compound & symmetry & system & method & remark & result \\
\hline
AlZnAgSc & #216 & +3% biaxial strain parallel to (001) & r2SCAN & - & lowest optical phonon frequency at Γ (imaginary shown as negative) 115.5 1/cm \\
AlIn$_{2}$P$_{2}$As & #8 & - & PBEsol & - & lowest optical phonon frequency at Γ (imaginary shown as negative) 59.34 1/cm \\
Zn$_{3}$BeO$_{4}$ & #121 & at a pressure of 5 GPa & HSE06 & - & lowest optical phonon frequency at Γ (imaginary shown as negative) 150.5 1/cm \\
Ru$_{3}$NbSi$_{4}$ & #146 & - & r2SCAN & - & lowest optical phonon frequency at Γ (imaginary shown as negative) 148.9 1/cm \\
BaLa2Cd & P4mm & - & PET-MAD-S 1.6 (machine-learned potential) & - & lowest optical phonon frequency at Γ (imaginary shown as negative) 53.96 1/cm \\
Pt2Mo-type Ni$_{2}$V & #71 & -0.8% biaxial strain parallel to (010) & MEAM (force field) & doubtful: it relaxed to a cell whose proportions differ from the given one's by over 8% & lowest optical phonon frequency at Γ (imaginary shown as negative) 241.2 1/cm \\
RbKCl2 & R-3m & - & PBEsol & - & lowest optical phonon frequency at Γ (imaginary shown as negative) 80.25 1/cm \\
TiSc$_{4}$O$_{8}$ & #12 & +0.75% biaxial strain parallel to (010) & r2SCAN & - & lowest optical phonon frequency at Γ (imaginary shown as negative) -198.9 1/cm; mean high-frequency relative permittivity 4.441; direction-averaged n(0) 2.107 \\
SnNiSb & #166 & - & PET-OMat-S (machine-learned potential) & - & lowest optical phonon frequency at Γ (imaginary shown as negative) 63.15 1/cm \\
MnAl5 & P-62m & +1.5% biaxial strain in the (0001) plane & PBEsol & - & lowest optical phonon frequency at Γ (imaginary shown as negative) 171.4 1/cm \\
ZnAl2Se4 & P-42m & +0.75% uniaxial strain along [110] & PBEsol+U & - & lowest optical phonon frequency at Γ (imaginary shown as negative) 81.16 1/cm; mean high-frequency relative permittivity 6.594; direction-averaged n(0) 2.568 \\
PbSnS3 & C2/m & - & PBEsol & - & lowest optical phonon frequency at Γ (imaginary shown as negative) -46.54 1/cm \\
Ta5Mo2 & R-3m & - & PBEsol & - & lowest optical phonon frequency at Γ (imaginary shown as negative) 110.9 1/cm; phonon resistivity ρ$_{ph}$ perpendicular to c at room temperature 13.49 uOhm cm; ρ$_{c}$ (phonon-limited, 300 K) 14.11 uOhm cm; electron-phonon coupling constant λ 0.578; conduction-electron mean free path at room temperature 5.600 nm \\
AlGa$_{2}$AsSb$_{2}$ & #156 & uniaxial [0001] strain of +0.75% & PET-OMat-S (machine-learned potential) & - & lowest optical phonon frequency at Γ (imaginary shown as negative) 42.97 1/cm \\
beta-HgS & F-43m & +3% biaxial strain in the (001) plane & PET-OMAD-S+D3(BJ) (machine-learned potential) & - & lowest optical phonon frequency at Γ (imaginary shown as negative) 162.7 1/cm \\
Nb$_{2}$ZrTiSi$_{2}$ & #107 & - & r2SCAN & - & lowest optical phonon frequency at Γ (imaginary shown as negative) 139.1 1/cm \\
ZnCd2STe2 & P3m1 & - & LDA & - & lowest optical phonon frequency at Γ (imaginary shown as negative) 25.22 1/cm \\
ZnHgCd$_{2}$S$_{4}$ & #115 & - & PBEsol & - & lowest optical phonon frequency at Γ (imaginary shown as negative) 27.11 1/cm \\
D019 GaTi$_{3}$ & - & - & HSE06 & - & lowest optical phonon frequency at Γ (imaginary shown as negative) 151.3 1/cm \\
PbCdAs$_{2}$ & #115 & - & PET-OMAD-S (machine-learned potential) & metallic, and in good metals electrons carry most of the heat; the lattice part leaves out scattering by electrons, so may be too high & lowest optical phonon frequency at Γ (imaginary shown as negative) 35.62 1/cm; average κ$_{L}$ at room temperature 5.456 W m⁻¹ K⁻¹; phonon thermal conductivity κ$_{ph}$ in the plane normal to c at room temperature 5.767 W m⁻¹ K⁻¹; c-axis lattice thermal conductivity at room temperature 4.833 W m⁻¹ K⁻¹; directionally averaged lattice thermal conductivity at room temperature without isotope scattering 5.506 W m⁻¹ K⁻¹ \\
Sb$_{4}$Se$_{3}$ & #62 & at a pressure of 1.5 GPa & rVV10 & - & lowest optical phonon frequency at Γ (imaginary shown as negative) 20.64 1/cm \\
W$_{2}$TaTi$_{2}$N$_{5}$ & #156 & - & MACE-MPA-0 (machine-learned potential) & - & lowest optical phonon frequency at Γ (imaginary shown as negative) 64.16 1/cm \\
Ga$_{4}$PSb$_{3}$ & #156 & lattice fixed to that of In$_{4}$PSb$_{3}$ & PET-OMat-S (machine-learned potential) & - & lowest optical phonon frequency at Γ (imaginary shown as negative) 37.55 1/cm \\
alpha-silver gallium oxide & - & uniaxial [0001] strain of -1% & r2SCAN & - & lowest optical phonon frequency at Γ (imaginary shown as negative) 84.40 1/cm; average κ$_{L}$ at room temperature 26.24 W m⁻¹ K⁻¹; phonon thermal conductivity κ$_{ph}$ in the plane normal to c at room temperature 22.90 W m⁻¹ K⁻¹; c-axis lattice thermal conductivity at room temperature 32.91 W m⁻¹ K⁻¹; directionally averaged lattice thermal conductivity at room temperature without isotope scattering 26.63 W m⁻¹ K⁻¹ \\